Calculations on manganese incorporated on the indium sublattice in rhombohedral indium gallium zinc oxide [R3m] (ordered cell, q = +1, 3 unpaired spins, no phonon-electron scattering, n_def = 1e20 cm⁻³, isotropic average) with HSE06 (partly with r2SCAN force constants) + T-matrix and Boltzmann transport (remark: the same calculation in r2SCAN missed its lab check on dopants that give free carriers; leaves out scattering by the defect's spin or reorientation; the change in the bonds probably reaches beyond the atoms calculated; the real, disordered material conducts heat much less well) yield a lattice thermal conductivity at 300 K (with only the defect's mass change) of 23.6 W/(m K).
Calculations on an O atom (of a hydroxyl; neighbours Ga at 1.94 Å (which has 5 O), Ga at 1.95 Å (5 O); H at 0.969 Å; 0.97 Å from the defect) at interstitial H (charge +1; as a hydroxyl; nearest metals Ga at 2.5 Å, Ga at 2.6 Å, Ga at 2.6 Å, Ga at 3.1 Å and Ga at 3.2 Å) in a-InGaZnO (In:Ga:Zn = 1:4:1) (convolved with a 1 eV broadening function, energies calibrated on the observed peak of ZnO) with LAK with a full core hole on r2SCAN geometries (remark: such values missed their lab check; a learned potential made the glass) yield an onset of the O K-edge absorption (where the cross-section reaches 0.25 Mb) of 533.68 eV, a centroid of the O K-edge absorption (over 528 to 548 eV) of 540.01 eV, a peak energy of the O K-edge absorption (1st of 3 peaks) of 536.0 eV, a peak energy of the O K-edge absorption (2nd of 3 peaks) of 540.9 eV and a peak energy of the O K-edge absorption (3rd of 3 peaks) of 544.2 eV.
With PBE0-D3(BJ)//ωB97X-D3(BJ), we obtain for the reactant complex of the gas-phase reaction Hf(N(CH3)2)3Cp + cyclo[NHSiH2NHSiH2] → Hf(NHSiH2NHSiH2(cyclo[CHCHCHCHCH]))(N(CH3)2)3 (singlet; second reactant: a molecular model of a silazane ring of two Si; surface modeled: silicon nitride) (remark: not checked against measurements; a structure keeps a stray imaginary mode) an enthalpy at 298 K relative to the separated reactants of -47.7 kJ/mol.
With RPBE on rescaled rev-vdW-DF2 geometries, we obtain for outward diffusion of F at the Mo(111) surface (1.9 F atoms/nm², from its most stable site 2.15 to 4.3 Å deep to that up to 2.15 Å deep) (remark: not checked against measurements) an overall barrier (without zero-point energy) of 0.33 eV.
Calculations on the reaction CH3C(CH2)CH2* → tmm* + H* on Hf/N-terminated HfN(100) (tmm: trimethylenemethane) with rev-vdW-DF2 yield a C-H distance in the transition state (breaking bond) of 1.76 Å, a magnitude of the transition state's imaginary frequency (rigid slab) of 742 cm-1, a net Bader charge on the adsorbate in the transition state of -1.31 e and a zero-point correction to the forward barrier of -0.21 eV.
Calculations on one P atom on free-standing 1H-MoS2 monolayer containing one O_S substitution in the upper S sublayer with rev-vdW-DF2 on r2SCAN+rVV10 geometries (remark: r2SCAN+rVV10 missed the one such barrier measured; bonds of the sheet break open; a trap on the path costs more to leave; the atom probably desorbs more easily than it passes; partly strain, at r2SCAN+rVV10's lattice constant) yield a barrier to pass through the sheet from where it lands (from above) of 3.46 eV and a barrier to pass through the sheet from where it lands (from below) of 3.28 eV.
With r2SCAN meta-GGA, we obtain for an In atom (neighbours O at 2.14, 2.14, 2.21, 2.23, 2.26 and 2.29 Å; nearest metal Zn at 3.02 Å; 4.92 Å from the defect) at an O vacancy with one H 3.3 Å away (charge 0; as H on metal; the missing O was bonded to 1 In and 2 Zn; the metals nearest to the vacant site are In at 2.0 Å, In at 2.0 Å, In at 2.6 Å, In at 2.7 Å and In at 3.8 Å) in amorphous In-Zn-O with In:Zn = 2:1 (remark: a learned potential made the glass; it may ionize in a larger cell; this form is never the stable one in HSE06) a net s spin on the atom (in its PAW sphere) of 0.003 electrons, a net p spin on the atom (in its PAW sphere) of 0.002 electrons and a net d spin on the atom (in its PAW sphere) of 0.001 electrons.
With r2SCAN-D4//ωB97X-D3(BJ), we obtain for the product complex of the gas-phase protolysis Pt(OH)F5 + H2O → Pt(OH)2F4 + HF (triplet) (remark: not checked against measurements; strong spin-orbit coupling is left out) an enthalpy at 298 K relative to the separated reactants of -54.5 kJ/mol.
With GGA-PBEsol, we obtain for a (110) superlattice of perovskite SrTiO3 and SrZrO3 (1 and 3 cation planes in turn, stress-free, space group P21, pseudocubic axes a ≤ b, single domain at 0 K and fixed strain) (remark: not checked against measurements; the cell is polar, so this may be a frozen ferroelectric's response; omits the quantum motion that keeps real SrTiO3 non-polar) a lowest principal static permittivity of 33.4, a middle principal static permittivity of 42.9 and a highest principal static permittivity of 48.9.
Calculations on an O atom (of a hydroxyl; neighbours Ga at 1.92 Å (which has 5 O), In at 2.21 Å (6 O); H at 0.968 Å; 0.97 Å from the defect) at interstitial H (charge -1; as a hydroxyl; nearest metals Ga at 2.4 Å, In at 2.8 Å, Zn at 2.9 Å, Zn at 3.0 Å and Ga at 3.6 Å) in a-InGaZnO (In:Ga:Zn = 3:2:1) with r2SCAN meta-GGA (remark: not checked against measurements; a learned potential made the glass; it may ionize in a larger cell; metals trap two of the electrons, and in HSE06 such forms are almost never as stable as charge +1; includes a lasting rearrangement of the glass; without the cell's charged background, about 0.2 eV higher per unit of positive charge; with the core hole its sign may differ) yield an initial-state O 1s binding-energy shift (relative to its element's mean in the defect-free film) of 0.86 eV and an initial-state O 1s binding-energy shift (relative to the same atom without the defect) of 1.22 eV.
Calculations on an O atom (bonded to 2 In and 2 Zn; 3.65 Å from the defect) at an O vacancy holding one H (charge +1; as H on metal; the missing O was bonded to 2 In and 2 Zn; nearest metals Zn at 1.8 Å, In at 2.2 Å, In at 2.2 Å, Zn at 2.9 Å and Zn at 3.5 Å) in a-InGaZnO (In:Ga:Zn = 5:1:3) with r2SCAN meta-GGA (remark: not checked against measurements; a learned potential made the glass; without the cell's charged background, about 0.2 eV higher per unit of positive charge; with the core hole its sign may differ) yield an initial-state O 1s binding-energy shift (relative to its element's mean in the defect-free film) of -0.05 eV and an initial-state O 1s binding-energy shift (relative to the same atom without the defect) of 0.04 eV.
With transition-state theory with Eckart tunneling on ωB97M-V//ωB97X-D3(BJ), we obtain for the gas-phase oxidative addition Mo(EtCp)2 + H2O → MoH(EtCp)2(OH) (remark: this method missed its lab check on rates; needs a change of spin, so may be far slower; another path, which needs no crossing of spins, may set the rate; may be far slower at low pressure) a log10 of the reaction probability per collision (100 °C, singlet path, high-pressure limit) of -13.7, a log10 of the reaction probability per collision (200 °C, singlet path, high-pressure limit) of -12.1, a log10 of the reaction probability per collision (300 °C, singlet path, high-pressure limit) of -10.9 and a log10 of the reaction probability per collision (400 °C, singlet path, high-pressure limit) of -10.1.
With r2SCAN on r2SCAN+rVV10 geometries, we obtain for a C atom (bonded to 3 H and N; one of 2 alike) of intact adsorbed 1,3-dimethylimidazol-2-ylidene on pristine cobalt (0001) substrate (adsorbed at a surface density of 1.19 × 10¹⁴ per cm²) a Bader charge of C (ground state) of 0.35 e.
With PBEsol ΔSCF on r2SCAN+rVV10 geometries, we obtain for a surface O atom (bonded to Si, and to Zn of the adsorbate; accepting an H bond from N; level with the adsorbate-free surface's top heavy atom) beside the adsorbed product of the step O-H* + ZnEt2 → O-ZnEt* + C2H6 on β-Si3N4(0001) with 6.0 OH and 6.0 NH per nm² (coverage 0.67 per nm²) (remark: its lab check passed, but had no case like this; the surface is metastable, as it has a lower form; the product may have lower forms) a core-level O 1s binding energy (from the vacuum level of the adsorbate-free surface, calibrated to one measured line) of 536.50 eV.
Calculations on gaseous CH2FCH2 (name: 2-fluoroethyl radical) with binary-encounter-Bethe (BEB) theory on G0W0 levels//ωB97X-D3(BJ) (remark: not checked against measurements) yield a total electron-impact ionization cross section at 10 eV of 0.0500 Å², a total electron-impact ionization cross section at 12 eV of 0.205 Å², a total electron-impact ionization cross section at 15 eV of 0.557 Å², a total electron-impact ionization cross section at 20 eV of 1.68 Å², a total electron-impact ionization cross section at 30 eV of 3.76 Å² and a total electron-impact ionization cross section at 50 eV of 5.74 Å².
Calculations on SiHOCH(CH3)2* → CH3CH(CH3)O* + SiH* on Si/Ti-terminated Ti5Si3(0001) with optB88-vdW//rev-vdW-DF2 (remark: the same calculation in rev-vdW-DF2 missed its lab check; the program warned about an electronic state; the barrier may be too low, as DFT didn't follow the whole path) yield an activation barrier from the adsorbed reactant of 0.35 eV.
With PBEsol at r2SCAN's lattice, we obtain for oxygen incorporated on the nitrogen sublattice adjacent to carbon incorporated on the boron sublattice in cubic boron nitride (charge 0, C3v symmetry, atom: the defect's C, with 3 N as neighbours) a single-atom (Einstein) wavenumber (stiffest axis, with all other atoms held, 96-site cell, one k-point) of 1042 cm-1.
With HSE06 on r2SCAN geometries, we obtain for an In atom (bonded to 5 O and 1 H; to 6 O without the defect; 1.86 Å from the defect) at an O vacancy holding one H (charge -1; as H on metal; the missing O was bonded to 1 In and 2 Ga; nearest metals Ga at 1.3 Å, Ga at 1.8 Å, In at 2.4 Å, Ga at 3.1 Å and Ga at 3.6 Å) in amorphous In-Ga-O with In:Ga = 1:5 (remark: such values missed their lab check, which had only other elements; a learned potential made the glass; the structure isn't a minimum in HSE06; it may ionize in a larger cell; metals trap two of the electrons, and in HSE06 such forms are almost never as stable as charge +1; the sign means little, as η is near 1) a quadrupole coupling C_Q of ¹¹⁵In of -219 MHz.
With PBE0-D3(BJ)//ωB97X-D3(BJ), we obtain for the reactant complex of the gas-phase ligand exchange Ni(tmeda)Cl2 + SiH(CH3)3 → NiH(tmeda)Cl + SiCl(CH3)3 (triplet; tmeda: tetramethylethylenediamine) (remark: not checked against measurements) an enthalpy at 298 K relative to the separated reactants of -28.3 kJ/mol.
Calculations on the 4H-SiC(000-1) slab whose top C atoms each carry one H, after adsorbing 8.1 H per nm² (in-plane supercell area: 0.98 nm2) with r2SCAN+rVV10 (remark: a rebuilt layer, which a real surface needn't reach; on the hexagonally stacked one of this polytype's two terraces; this method missed its lab check on level shifts) yield a shift of the vacuum level from the unmodified surface (against the potential deep in the slab) of 0.60 eV.
Calculations on the gas-phase silylation Ni(tmeda)Cl2 + SiH2Cl2 → Ni(SiHCl2)(tmeda)Cl + HCl (tmeda: tetramethylethylenediamine) with r2SCAN-D4//ωB97X-D3(BJ) (ωB97X-V for some structures) (remark: not checked against measurements) yield an activation enthalpy at 298 K (from separated reactants, triplet path) of 101.7 kJ/mol.
With r2SCAN+rVV10, we obtain for the band of the Hf-O stretch of OH bonded to Hf (the higher in wavenumber of 2 such; one mode per cell) at the reacting site after the step Hf-O-H* + SiCl4 → Hf-O-SiCl3* + HCl (earlier: HfCl4 binds at O-H and loses Cl as HCl, then H2O replaces the grafted group's Cl with OH, releasing HCl (three times)) on hydroxylated α-cristobalite SiO2(101) (single silanols, 4.9 OH/nm²) (slab model with a cell area of 1.6 nm²) (remark: the product may have lower forms) a share of the named motion in the band of 67 %.
With HISS, we obtain for As on Zr's site in monoclinic ZrO2 [P21/c] (net spin 0 μB at charge +1 and 1 μB at charge 0) (remark: one charge is never the lowest (negative U); one vibration describes it poorly; the carrier changes its orbital on the way; from an extrapolated curve; such barriers missed their lab check, and real ones can be far lower) a classical capture barrier from the configuration-coordinate curves (electron capture at charge +1) of 0.01 eV.
Calculations on a surface Ta atom (bonded to 5 N, and to 2 C of the adsorbate; 0.6 Å below the adsorbate-free surface's top heavy atom) beside intact adsorbed thiophene on bare cubic TaN(100), distorted (coverage 0.65 per nm²) with PBEsol ΔSCF on r2SCAN+rVV10 geometries (remark: its lab check passed, but had no case like this; the thin slab distorts; the surface is metastable, as it has a lower form; the slab is probably too thin, so it may be 0.4 eV off) yield a core-level Ta 4f7/2 binding-energy shift (relative to the substrate's own line) of -0.12 eV.
Calculations on Mn_6 cluster on TiN(111) with O at 100% of the next-layer N sites (lowest in energy among the heaped or upright isomers) with r2SCAN+rVV10 (remark: an idealized termination) yield a shortest Mn-Mn distance within the cluster of 2.60 Å, a shortest distance to a surface O atom of 1.97 Å, a net Bader charge on the cluster of 4.27 e, a net Hirshfeld spin moment on the cluster of 0.3 μB and an adhesion energy against the free cluster frozen in this shape (positive if bound) of 9.78 eV.
With ωB97X-D3(BJ), we obtain for the gas-phase complex formed between IrCl(CO)3 and (CH3)3CNH2 before protolysis releases HCl and leaves Ir((CH3)3CNH)(CO)3 (calculated as a singlet) an entropy at 298 K and 1 bar relative to the separated reactants of -169.5 J/(mol K) and a total Hirshfeld charge on the first reactant's atoms of -0.22 e.
With B2GP-PLYP-D3(BJ)//ωB97X-D3(BJ), we obtain for the gas-phase dissociative ionization e⁻ + Cr(CO)4(PMe3) → Cr(CO)4 + PMe3⁺ + 2 e⁻ (remark: not checked against measurements) a thermochemical threshold energy at 0 K of 9.99 eV.
With HSE06 on r2SCAN+rVV10 geometries, we obtain for polar orthorhombic (Pca21) ZrO2 with La on 6.25% of the cation sites and compensating vacancies on 1.56% of the O sites (ε = 0% (biaxial), (111) film, Zr30La2O63 SQS supercell, uniform P reversal, oxygen moving across the cation planes via a Pbcm structure) a theoretical band gap (at the transition state) of 4.87 eV.
With binary-encounter-Bethe (BEB) theory on G0W0 levels//ωB97X-D3(BJ), we obtain for gaseous Ta(O)H (name: hydridooxotantalum) (remark: not checked against measurements; a ground state's spin is unsure) an electron-impact ionization rate coefficient (Maxwellian electrons, kT = 2 eV) of 5.9e-16 m³/s, an electron-impact ionization rate coefficient (Maxwellian electrons, kT = 3 eV) of 3.5e-15 m³/s, an electron-impact ionization rate coefficient (Maxwellian electrons, kT = 5 eV) of 1.7e-14 m³/s and an electron-impact ionization rate coefficient (Maxwellian electrons, kT = 10 eV) of 7e-14 m³/s.
Calculations on V migration by the vacancy mechanism in Ni2Si [Pnma] (on Ni's site, paired with a vacancy of Ni, axes b < a < c) with RPBE on r2SCAN geometries yield a magnetic moment of V (at the transition state) of 0.62 μB.
Calculations on cleavage of SiH2Cl2* into SiHCl2* + H* on a NbSi2(10-12) slab terminated by Si and pre-covered by 7.8 CH3 per nm² (periodic surface cell of 1.53 square nanometres) with optB88-vdW//rev-vdW-DF2 (remark: the same calculation in rev-vdW-DF2 missed its lab check on clean surfaces' barriers; the surface itself rearranges; the layer rearranges into a higher form than its reference, and a lower one may exist; may include a further rebuilding of the surface; the barrier may be far too high, as the top wasn't joined to the reactant; no saddle, as the path falls straight to the products) yield an energy of the proposed path's top above the separately adsorbed products of 1.33 eV.
With r2SCAN with semicore states, we obtain for a Ga atom (bonded to 4 O at 1.84 to 1.90 Å) (the higher in coupling of 2 such) in amorphous Ga2O3 (defect-free, quenched sample 7) (remark: such values missed their lab check; a learned potential made the glass) a quadrupole coupling C_Q of ⁷¹Ga of 14.5 MHz.